Simulation summary

Task: estimate the r2SCAN result for Sc substituting for Sr in SrCu2B2O6 (space group I4/mcm) (1 in 4) (remark: not the ground state).
Answer: cell length a 8.929 Å, lattice parameter c 6.770 Å and relative variation of the volume per atom -1.651 %

Q: What does r2SCAN+rVV10 give for the orthorhombic NaO (010) surface (space group Immm, No. 71) (4.8 Å slab)?
A: The specific surface energy is 0.60 J/m^2.

Task: estimate the PBEsol result for As on the Te site (4-fold site) in monoclinic CsAlTe2 (space group C2, No. 5) (1/16 substitution).
Answer: cell length a 13.66 Å, b-axis lattice constant 8.027 Å, lattice parameter c 6.628 Å, ⟨d_NN⟩ (dopant site, 2-fold coordination) 2.445 Å and relative variation of the volume per atom -1.185 %

Task: estimate the HSE06 result for the neutral Nb vacancy (site 4 of 6) in orthorhombic Nb14RuPt (space group Cmmm, No. 65) (32-site supercell).
Answer: electronic density of states near the Fermi level (within about 0.4 eV) 0.839 states/eV per atom

Q: What does r2SCAN+rVV10 give for the trigonal Mg6Ir2Ag (0001) surface (space group P-3m1, No. 164) (8.5 Å slab)?
A: The electronic density of states near the Fermi level (within about 0.2 eV) is 0.307 states/eV per atom.

Task: estimate the PBEsol result for tetragonal CaMg2Y3 (space group P4/mmm, No. 123).
Answer: electronic density of states near the Fermi level (within about 0.2 eV) 1.311 states/eV per atom, modulus of rigidity (Hill average) 20.15 GPa, Hill Young's modulus E_H 50.58 GPa, stiffness matrix element C11 52.21 GPa, stiffness matrix element C12 28.56 GPa and stiffness matrix element C13 27.51 GPa

Q: What does HSE06 give for the (110) surface of NiO2F (space group C2221) (11.9 Å film) (remark: doubtful)?
A: The conduction band minimum below the vacuum level is 5.68 eV.

Q: What does PET-OMat-S (machine-learned potential) give for the neutral P vacancy in orthorhombic HfV2P (space group Cmcm, No. 63) (24 atoms per supercell, pure elements as reference)?
A: The E_form is 5.23 eV.

Task: estimate the WC result for a slab model of the (010) surface of Ca3PdCu (around 8 Å in thickness, indices relative to the ordered structure's axes).
Answer: calculated electronic band gap 0.00 eV

Q: What does r2SCAN give for the β-TaNO (110) surface (3.5 Å slab)?
A: The conduction band minimum below the vacuum level is 3.87 eV.

Task: estimate the LDA result for the (100) surface of FeB (space group Cmcm) (8.5 Å film) (remark: doubtful: it includes the strain energy of another functional's geometry).
Answer: specific surface energy 4.05 J/m^2

Task: estimate the HSE06 result for V4CP2N (space group P-3m1).
Answer: electronic density of states near the Fermi level (within about 0.4 eV) 0.437 states/eV per atom

Task: estimate the r2SCAN result for Cl on the Se site in tetragonal Zn2SeTe (space group P-4m2, No. 115) (1/8 substitution).
Answer: substitutional energy 1.39 eV

Task: estimate the r2SCAN+rVV10 result for tetragonal Ni5InP (space group P4/mmm, No. 123).
Answer: electronic density of states near the Fermi level (within about 0.4 eV) 0.377 states/eV per atom

Q: What does HISS give for the (11-20) surface of MgSc2Pd4Sn (space group R-3m) (4.6 Å film) (remark: doubtful)?
A: The electronic density of states near the Fermi level (within about 0.2 eV) is 0.369 states/eV per atom.

Q: What does HSE06 give for La on the Ba site in orthorhombic BaMgTe2O7 (space group Ama2, No. 40) (1/4 substitution) (remark: doubtful: a missing or small moment may come from starting with too little spin, or none)?
A: The calculated maximum gap around the Fermi energy is 2.705 eV and the calculated energy separation between the highest filled and lowest empty states is 0.000 eV.

Q: What does r2SCAN give for Sc5In3C4S4 (space group Cm)?
A: The density is 4.862 g/cm3, the average nearest-neighbor distance is 2.410 Å, the cell length a is 12.11 Å, the b-axis lattice constant is 6.991 Å, the lattice parameter c is 7.204 Å and the β angle of the conventional unit cell is 123.4 deg.

Task: estimate the HISS result for a neutral C vacancy (site 1 of 3) in Sn3Ge8C3 (space group Cm) (42-atom cell).
Answer: electronic density of states near the Fermi level (within about 0.4 eV) 0.127 states/eV per atom

Task: estimate the PBEsol result for Ag on the Pd site (site 1 of 2) in orthorhombic YPd4Au3 (space group Pmma, No. 51) (1/16 substitution).
Answer: electronic density of states near the Fermi level (within about 0.4 eV) 0.339 states/eV per atom

Q: What does r2SCAN give for orthorhombic Au2Cu4MgZn (space group C222, No. 21)?
A: The electronic density of states near the Fermi level (within about 0.4 eV) is 0.278 states/eV per atom, the modulus of rigidity (Hill average) is 36.34 GPa, the Hill Young's modulus E_H is 99.93 GPa, the mixing energy relative to AuCu2Zn and AuCu2Mg in the I-4m2 structure is 5.492 meV atom⁻¹, the ν (Hill average) is 0.375 and the polycrystalline longitudinal sound velocity is 4.064 km/s.

Task: estimate the HSE06 result for the monoclinic GaAlP2 (001) surface (space group P2/m, No. 10) (19.4 Å slab).
Answer: average nearest-neighbor distance 2.316 Å, slab thickness d between the centres of the outermost atoms 18.14 Å and separation of the closest pair of atoms 2.194 Å

Q: What does PBEsol give for the tetragonal SrMgAg (100) surface (space group P4/nmm, No. 129) (11.3 Å slab)?
A: The vacuum work function is 3.13 eV.

Q: What does PBEsol give for orthorhombic Ta3V2Re6Si (space group Cmmm, No. 65)?
A: The formation energy from the elements is -0.32 eV per atom.

Task: estimate the PBEsol result for a neutral Li interstitial in ScInAl2N4 (space group P3m1) (32-atom cell, from the pure elements).
Answer: E_form 1.18 eV

Q: What does HISS give for the (100) surface of ZnSiO3 (space group Pnma) (9.8 Å film) (remark: doubtful: it includes the strain energy of another functional's geometry)?
A: The specific surface energy is 1.15 J/m^2.

Q: What does WC give for orthorhombic LuVO3 (space group Pnma, No. 62)?
A: The net magnetization is 0.40 Bohr magnetons per atom.

Q: What does r2SCAN give for neutral Au on the Cu site in orthorhombic MnAu5Cu2 (space group Pbam, No. 55) (32 atoms per supercell, pure elements as reference)?
A: The E_form is 0.05 eV.

Q: What does HSE06 give for the neutral Pd vacancy in a sheet of PdCl2 (36-site supercell)?
A: The ionisation energy is 7.66 eV.

Q: What does HSE06 give for the orthorhombic MgPd2As (001) surface (space group Pnma, No. 62) (14.0 Å slab)?
A: The calculated electronic band gap is 0.00 eV.

Task: estimate the PBEsol result for orthorhombic CdHg2Zn2Se5 (space group Imm2, No. 44).
Answer: bulk modulus B 56 GPa

Task: estimate the SCAN+rVV10 result for tetragonal Hf4Zr3C2N5 (space group I4mm, No. 107).
Answer: electronic density of states near the Fermi level (within about 0.4 eV) 0.261 states/eV per atom

Q: What does HSE06 give for a neutral C interstitial defect in orthorhombic Mo2CrIr5 (space group Amm2, No. 38) (32-site supercell)?
A: The electronic density of states near the Fermi level (within about 0.4 eV) is 0.469 states/eV per atom.